DFT results

| Formula | Symmetry | Method | Bulk resistivity × MFP, basal plane [10⁻¹⁶ Ω m²] | ρλ product along [001] [10⁻¹⁶ Ω m²] |
|---|---|---|---|---|
| tetragonal AgHf2 | I4/mmm, No. 139 | DFT-r2SCAN | 19.47 | 25.50 |